Computed values

With LAK on r2SCAN geometries, we obtain for an H atom (neighbours Zn at 1.60 Å (which has 3 O), Zn at 1.73 Å (3 O); nearest O at 2.74 and 2.92 Å) at an O vacancy holding one H (charge -1; as H on metal; the missing O was bonded to 1 In and 2 Zn; nearest metals Zn at 1.7 Å, Zn at 1.9 Å, In at 2.3 Å, Ga at 3.3 Å and Ga at 3.7 Å) in amorphous In-Ga-Zn oxide (In:Ga:Zn = 1:2:1) (remark: such values missed their lab check, which had only other elements; a learned potential made the glass; metals trap two of the electrons, and in HSE06 such forms are almost never as stable as charge +1) a ²H quadrupole coupling constant C_Q of 0.066 MHz and an asymmetry parameter of the nuclear quadrupole interaction of 0.52.
Calculations on an H atom (of a hydroxyl; nearest O at 0.991 and 1.80 Å; its O has Ga at 1.91 Å (which has 4 O), In at 2.29 Å (6 O), In at 2.33 Å (6 O)) at interstitial H (charge +1; as a hydroxyl; nearest metals Ga at 2.4 Å, Ga at 2.5 Å, In at 2.5 Å, Ga at 2.6 Å and In at 2.8 Å) in amorphous In-Ga mixed oxide with a molar In-to-Ga ratio of 1:2 with LAK on r2SCAN geometries (remark: such values missed their lab check, which had only other elements; a learned potential made the glass) yield a ²H quadrupole coupling constant C_Q of 0.215 MHz and an asymmetry parameter of the nuclear quadrupole interaction of 0.01.
With HSE06 on r2SCAN geometries, we obtain for an H atom (of a hydroxyl; nearest O at 0.999 and 1.57 Å; its O has In at 2.06 Å (which has 6 O), In at 2.12 Å (6 O)) at interstitial H (charge -1; as a hydroxyl; nearest metals Zn at 2.6 Å, In at 2.6 Å, In at 2.9 Å, In at 2.9 Å and In at 3.0 Å) in amorphous In-Ga-Zn-O (In:Ga:Zn = 2:1:2) (remark: such values missed their lab check, which had only other elements; a learned potential made the glass; it may ionize in a larger cell; metals trap two of the electrons, and in HSE06 such forms are almost never as stable as charge +1) a ²H quadrupole coupling constant C_Q of 0.193 MHz and an asymmetry parameter of the nuclear quadrupole interaction of 0.07.
Calculations on an H atom (neighbours Ga at 1.60 Å (which has 3 O), Zn at 1.82 Å (4 O); nearest O at 2.62 and 2.63 Å) at an O vacancy holding two H (charge 0; as two H on metals; the missing O was bonded to 2 Ga and 1 Zn; nearest metals Ga at 1.7 Å, Ga at 1.9 Å, Zn at 2.0 Å, Zn at 3.0 Å and Ga at 3.1 Å) in amorphous Ga-Zn mixed oxide with a molar Ga-to-Zn ratio of 2:1 with DFT-r2SCAN (remark: such values missed their lab check, which had only other elements; a learned potential made the glass) yield a ²H quadrupole coupling constant C_Q of 0.074 MHz and an asymmetry parameter of the nuclear quadrupole interaction of 0.30.